Calculated properties

Ga$_2$SiSe (space group I$\bar{4}$2d); DD-r2SCANH; calculated widest gap near the Fermi level: 1.826 eV; calculated gap between filled and empty levels: 1.826 eV
V$_8$GaC$_4$ (space group P$\bar{1}$), neutral v$_{V}$ (site 2 of 4), 26-atom cell; LDA; density of states within about 0.4 eV of the Fermi level: 0.692 states/eV per atom
NbW$_2$Si$_6$ (space group I4/mmm); r2SCAN; energy of formation: -0.3 eV/atom
mcbirneyite (Cu$_3$V$_2$O$_8$); vdW-DF-cx; largest spin moment on one atom: 0.486 μB
FeCoGaSi (space group F$\bar{4}$3m); r2SCAN; energy of formation: -0.2 eV/atom
Rb$_2$CuF$_5$ (space group P4/mmm); r2SCAN; largest spin moment on one atom: 1.156 μB
SrLa$_4$Pt$_4$, slab cut parallel to the (100) plane, about 10 Å thick (on the ordered crystal's own axes); PBEsol; density of states within about 0.2 eV of the Fermi level: 0.633 states/eV per atom
CrFePd$_3$Pt$_3$ (space group Amm2); MACE-MPA-0 (machine-learned potential); energy of formation: -0.2 eV/atom
CoNiAs (space group F$\bar{4}$3m), Cu$_{Co}$, 1 in 8; HSE06; density of states within about 0.4 eV of the Fermi level: 0.421 states/eV per atom; spin polarisation near the Fermi level: -3.17 %; net spin moment of the cell: 9.943 μB; largest spin moment on one atom: 1.806 μB
TaFe(110) slab (space group Pm$\bar{3}$m), 6.4 Å film; PBEsol; work function: 4.6 eV
Y$_8$PSe$_4$S$_3$ (space group R$\bar{3}$m), neutral C$_{i}$, 32-atom cell, from the pure elements; PET-OMat-S (machine-learned potential); defect formation energy: 2.3 eV
Co$_4$Ni(010) slab (space group Immm), 7.0 Å film; PBEsol; surface energy: 2.9 J/m2
Mo$_2$VSe$_5$Te, W$_{Mo}$ (next to 4 Se and 2 Te) in a sheet, 1 in 6; PBEsol (remark: doubtful: the moment doesn't fit the electron count, so bands are partly filled on this k-mesh); net spin moment of the cell: 2.785 μB; largest spin moment on one atom: 0.636 μB
ScPdAg (space group I4mm), (100) surface, 8.5 Å film; r2SCAN (remark: doubtful); density of states within about 0.2 eV of the Fermi level: 0.461 states/eV per atom
primitive-mixed CuAu Cu$_2$ZnSnS$_4$, neutral V$_{Sn}$, 32-atom cell, from the pure elements; PET-OMat-S (machine-learned potential); defect formation energy: 3.2 eV
Ca$_2$LaIr(001) slab (space group Pnma), 9.8 Å film; r2SCAN; surface energy: 0.8 J/m2
Ta$_2$VO$_6$ (space group P4$_2$/mnm), S$_{O}$ (site 2 of 2), 1 in 24; OFR2 (remark: not the ground state); net spin moment of the cell: 12 μB; largest spin moment on one atom: 2.454 μB
HfZr3Bi4 (space group Pmmn), neutral Hf-on-Zr antisite (next to 6 Bi, 2 Hf and 2 Zr), 32-atom cell, from the pure elements; PET-MAD-S 1.6 (machine-learned potential); defect formation energy: 0.4 eV
Ge (space group P4$_3$2$_1$2); r2SCAN; shear modulus (Hill average): 55.25 GPa; Young's modulus (Hill average): 128.7 GPa; elastic constant C11: 172.5 GPa; elastic constant C12: 18.29 GPa; elastic constant C13: 27.90 GPa; elastic constant C33: 97.69 GPa; vs experiment: Ge (Fd-3m): shear modulus 54.8 GPa, Young's modulus 130 GPa
K$_2$PdF$_4$ (space group P4/mmm), Cl$_{F}$, 1 in 16; r2SCAN+D3(BJ); substitution energy: 1.5 eV
ZnTe (space group Pmmn), (001) surface, 8.6 Å film; r2SCAN; surface energy: 0.8 J/m2; vs experiment: ZnTe (F-43m): surface energy 0.56 J/m² ((110) face, fracture energy, fracture experiments)
C15b-type YbCu$_4$In, neutral V$_{Yb}$, 24-atom cell; AM05 (remark: doubtful); density of states within about 0.4 eV of the Fermi level: 0.488 states/eV per atom
Sn$_2$GeSi$_2$ (space group Imm2); PBEsol; density of states within about 0.4 eV of the Fermi level: 0.101 states/eV per atom
trirutile ZnTa$_2$O$_6$(001) slab, 13.7 Å film; HSE06; mean distance to the nearest neighbour: 1.913 Å; distance between the film's outermost nuclei: 13.31 Å; shortest distance between two atoms: 1.853 Å